Computed values

According to r²SCAN, the titanium iron germanide Ti2Fe3Ge in P63/mmc has an electron occupation of the 4p subshell per germanium atom of 3.4 and a centre of gravity of the occupied Ge 4p states with respect to the Fermi energy of -4.09 eV.
According to r²SCAN+rVV10, C11H16N2O3 in P-1 has a hole effective mass at 15° from the c axis of 3.1 m_0, a hole effective mass at 21° from the b axis of 11 m_0 and a m* of holes at 19° from the normal to (100) of 12 m_0.
According to r²SCAN, antiperovskite AlCe3N has an enthalpy of formation of -0.88 eV per atom.
At the r²SCAN level, intermetallic Ca2RhIr3Sn4 in P-4m2 shows a G of 25.6 GPa, a Young's modulus E of 71.5 GPa, a Poisson's coefficient ν of 0.40, a density ρ of 9.56 g cm⁻³, a hydrostatic bulk modulus of 116 GPa and an elastic anisotropy (universal index) of 0.40.
According to r²SCAN+rVV10, the thallium lead indium chloride TlPb2InCl8 in P2/m has an electron occupation of the 5s subshell per indium atom of 0.8, an In 5s-band center vs. VBM (occupied states) of -6.91 eV, an electron occupation of the 5p subshell per indium atom of 1.4, an electron occupation of the 3p subshell per chlorine atom of 5.4 and a Cl 3p-band center vs. VBM (occupied states) of -2.12 eV.
According to r²SCAN, intermetallic MnRhPt6 in P4/mmm has a ρλ product along the least favorable axis of 9.65 ×10⁻¹⁶ Ω m².
According to r²SCAN, intermetallic Sr3Zn4Ga2 in C2/m has a ρλ product along the least favorable axis of 27.8 ×10⁻¹⁶ Ω m².
According to HSE, the potassium niobium bromide K2NbBr6 in P21/c has a theoretical E_g of 1.38 eV.